DFT results

Compound	Space group	System	Theory	Remark	Defect formation enthalpy ΔHf [eV]
Pb₆S₂SeTe₃	#5	neutral oxygen interstitial, relative to the pure elements, supercell of 36 atoms	DFT-HSE06	doubtful: it includes the strain energy of another functional's geometry	0.94
Mg₂RuPt₉	#123	neutral boron interstitial, relative to the pure elements, supercell of 24 atoms	DFT (LDA)	doubtful: it includes the strain energy of another functional's geometry	-0.15
Sr4Zn	Pm-3m	neutral Zn vacancy, 35-atom cell, Sr-rich	DFT-PBEsol	-	0.03
Ga₇AlTe₄Se₄	#156	neutral vacant gallium site (site 3 of 7), relative to the pure elements, supercell of 48 atoms	rVV10	-	1.57